- InAlB2As4 (I-42m, tetragonal): MACE-MPA-0 (machine-learned potential) elastic stiffness coefficient c44 34.19 GPa, ν (Hill average) 0.323, hardness (Vickers, empirical estimate) 4.583 GPa, isotropic aggregate V_P 4.873 km s⁻¹, isotropic aggregate V_S 2.490 km s⁻¹, Debye temperature from elastic constants 307.9 K
- ZnAlPSe (R3m): MACE-MPA-0 (machine-learned potential) elastic stiffness coefficient c44 28.07 GPa, ν (Hill average) 0.309, isotropic aggregate V_P 5.566 km s⁻¹, isotropic aggregate V_S 2.924 km s⁻¹, Debye temperature from elastic constants 347.2 K
- PtCu6 (R-3, rhombohedral): GFN1-xTB (tight binding) elastic stiffness coefficient c44 15.96 GPa, ν (Hill average) 0.394, isotropic aggregate V_P 3.431 km s⁻¹, isotropic aggregate V_S 1.434 km s⁻¹, Debye temperature from elastic constants 199.0 K
- Nb6FeAl2 (P-62m, hexagonal): PET-OMat-S (machine-learned potential) elastic stiffness coefficient c44 76.40 GPa, ν (Hill average) 0.320, isotropic aggregate V_P 5.962 km s⁻¹, isotropic aggregate V_S 3.065 km s⁻¹, Debye temperature from elastic constants 396.7 K
- SrMoF6 (Fm-3m, cubic): PBEsol elastic stiffness coefficient c44 5.39 GPa, ν (Hill average) 0.342
- K2Au (P6/mmm, hexagonal): HSE06 elastic stiffness coefficient c44 1.51 GPa
- Ca2Ir4ZnSi3 (P-4m2): PET-OMAD-S (machine-learned potential) elastic stiffness coefficient c44 47.54 GPa, ν (Hill average) 0.348, isotropic aggregate V_P 4.761 km s⁻¹, isotropic aggregate V_S 2.300 km s⁻¹, Debye temperature from elastic constants 301.4 K
- Sr2SI2 (P-3m1, trigonal): PET-OMat-S+D3(BJ) (machine-learned potential) elastic stiffness coefficient c44 7.72 GPa, ν (Hill average) 0.273
- NiCo2CuAl4 (R-3m, rhombohedral): MACE-MPA-0 (machine-learned potential) elastic stiffness coefficient c44 60.70 GPa, ν (Hill average) 0.321, isotropic aggregate V_P 6.633 km s⁻¹, isotropic aggregate V_S 3.408 km s⁻¹, Debye temperature from elastic constants 496.7 K
- SnHg3STe3 (P3m1, trigonal): SevenNet-l3i5 (machine-learned potential) elastic stiffness coefficient c44 7.10 GPa, ν (Hill average) 0.390, isotropic aggregate V_P 2.354 km s⁻¹, isotropic aggregate V_S 0.999 km s⁻¹, Debye temperature from elastic constants 101.8 K
- Cd3HgSeTe3 (P3m1, trigonal): PBEsol elastic stiffness coefficient c44 11.49 GPa, ν (Hill average) 0.360, isotropic aggregate V_P 3.112 km s⁻¹, isotropic aggregate V_S 1.456 km s⁻¹, Debye temperature from elastic constants 152.4 K
- LaFe12 (I4/mmm): PET-OMat-S (machine-learned potential) elastic stiffness coefficient c44 55.08 GPa, ν (Hill average) 0.225, isotropic aggregate V_P 4.384 km s⁻¹, isotropic aggregate V_S 2.610 km s⁻¹, Debye temperature from elastic constants 362.9 K
- Lu2Fe17 (R-3m, rhombohedral): MACE-MPA-0 (machine-learned potential) elastic stiffness coefficient c44 69.68 GPa, ν (Hill average) 0.253, isotropic aggregate V_P 4.949 km s⁻¹, isotropic aggregate V_S 2.847 km s⁻¹, Debye temperature from elastic constants 396.6 K
- LaY2Co2B2N3 (I4/mmm, tetragonal): PET-OMat-S (machine-learned potential) elastic stiffness coefficient c44 84.92 GPa, ν (Hill average) 0.272, isotropic aggregate V_P 6.616 km s⁻¹, isotropic aggregate V_S 3.700 km s⁻¹, Debye temperature from elastic constants 524.1 K
- Fe2IrAl3 (P4/mmm, tetragonal): PET-OMat-S (machine-learned potential) elastic stiffness coefficient c44 129.4 GPa, ν (Hill average) 0.264, isotropic aggregate V_P 6.158 km s⁻¹, isotropic aggregate V_S 3.490 km s⁻¹, Debye temperature from elastic constants 498.0 K
- Y2NiGa (P4/mmm, tetragonal): MACE-MPA-0 (machine-learned potential) elastic stiffness coefficient c44 38.56 GPa, ν (Hill average) 0.285, isotropic aggregate V_P 4.414 km s⁻¹, isotropic aggregate V_S 2.422 km s⁻¹, Debye temperature from elastic constants 289.7 K
- MgCu5 (P-62m): MACE-MPA-0 (machine-learned potential) elastic stiffness coefficient c44 35.44 GPa, ν (Hill average) 0.336, isotropic aggregate V_P 4.466 km s⁻¹, isotropic aggregate V_S 2.219 km s⁻¹, Debye temperature from elastic constants 315.3 K
- YScAu2Ge2 (P3m1, trigonal): PET-MAD-S 1.6 (machine-learned potential) elastic stiffness coefficient c44 54.44 GPa, ν (Hill average) 0.306, isotropic aggregate V_P 4.088 km s⁻¹, isotropic aggregate V_S 2.162 km s⁻¹, Debye temperature from elastic constants 266.1 K
- La5As4Bi (R-3m, rhombohedral): SevenNet-l3i5 (machine-learned potential) elastic stiffness coefficient c44 42.30 GPa, ν (Hill average) 0.298, isotropic aggregate V_P 3.928 km s⁻¹, isotropic aggregate V_S 2.106 km s⁻¹, Debye temperature from elastic constants 222.8 K
- MgCuO2 (I4mm, tetragonal), in the unit cell of MgSnO2: rev-vdW-DF2 elastic stiffness coefficient c44 -3.68 GPa
- Sr3PbS4 (P4/mmm, tetragonal): PET-OMat-S+D3(BJ) (machine-learned potential) elastic stiffness coefficient c44 22.16 GPa, ν (Hill average) 0.244, isotropic aggregate V_P 4.548 km s⁻¹, isotropic aggregate V_S 2.646 km s⁻¹, Debye temperature from elastic constants 292.4 K
- ZrPt6Ag (P4/mmm, tetragonal): EAM (force field) elastic stiffness coefficient c44 41.65 GPa, ν (Hill average) 0.425, isotropic aggregate V_P 3.596 km s⁻¹, isotropic aggregate V_S 1.299 km s⁻¹, Debye temperature from elastic constants 173.9 K
- InGaAlN3 (I4mm, tetragonal): PET-MAD-S 1.6 (machine-learned potential) elastic stiffness coefficient c44 106.8 GPa, ν (Hill average) 0.272, isotropic aggregate V_P 7.149 km s⁻¹, isotropic aggregate V_S 4.001 km s⁻¹, Debye temperature from elastic constants 598.5 K
- SmSnO (P4/nmm, tetragonal): MACE-MPA-0 (machine-learned potential) elastic stiffness coefficient c44 12.74 GPa, ν (Hill average) 0.330, isotropic aggregate V_P 3.627 km s⁻¹, isotropic aggregate V_S 1.829 km s⁻¹, Debye temperature from elastic constants 218.0 K
- PdCuO2 (R-3m, rhombohedral): PET-OMat-S (machine-learned potential) elastic stiffness coefficient c44 30.08 GPa, ν (Hill average) 0.380, isotropic aggregate V_P 5.278 km s⁻¹, isotropic aggregate V_S 2.321 km s⁻¹, Debye temperature from elastic constants 346.3 K
- MgHgCdSe3 (P3m1, trigonal): PET-OMAD-S (machine-learned potential) elastic stiffness coefficient c44 11.52 GPa, ν (Hill average) 0.375, isotropic aggregate V_P 3.397 km s⁻¹, isotropic aggregate V_S 1.520 km s⁻¹, Debye temperature from elastic constants 168.7 K
- Ta6FeBi2 (P-62m, hexagonal), in the unit cell of Ta6FeSb2: MACE-MPA-0 (machine-learned potential) elastic stiffness coefficient c44 100.0 GPa, ν (Hill average) 0.371, isotropic aggregate V_P 4.523 km s⁻¹, isotropic aggregate V_S 2.047 km s⁻¹, Debye temperature from elastic constants 262.3 K
- V2CrMn (Fm-3m): rev-vdW-DF2 elastic stiffness coefficient c44 69.39 GPa, ν (Hill average) 0.323, isotropic aggregate V_P 7.155 km s⁻¹, isotropic aggregate V_S 3.658 km s⁻¹, Debye temperature from elastic constants 535.2 K
- BaRhO6Cl (P312): r2SCAN elastic stiffness coefficient c44 34.19 GPa, ν (Hill average) 0.313, isotropic aggregate V_P 5.711 km s⁻¹, isotropic aggregate V_S 2.978 km s⁻¹, Debye temperature from elastic constants 414.7 K
- CoAg7 (Fm-3m, cubic): r2SCAN (remark: not the ground state) elastic stiffness coefficient c44 54.47 GPa, largest on-site spin moment 2.076 Bohr magnetons, ν (Hill average) 0.346, isotropic aggregate V_P 3.941 km s⁻¹, isotropic aggregate V_S 1.913 km s⁻¹, Debye temperature from elastic constants 250.2 K
- ScNi2Cd (Fm-3m, cubic), in the unit cell of ScPd2Cd: PBEsol elastic stiffness coefficient c44 38.12 GPa, largest on-site spin moment 0.000 Bohr magnetons, ν (Hill average) 0.333, isotropic aggregate V_P 3.746 km s⁻¹, isotropic aggregate V_S 1.874 km s⁻¹, Debye temperature from elastic constants 244.0 K
- Ir8Pt (I4/mmm, tetragonal): PET-OMat-S (machine-learned potential) elastic stiffness coefficient c44 219.2 GPa, ν (Hill average) 0.256, isotropic aggregate V_P 5.122 km s⁻¹, isotropic aggregate V_S 2.934 km s⁻¹, Debye temperature from elastic constants 396.8 K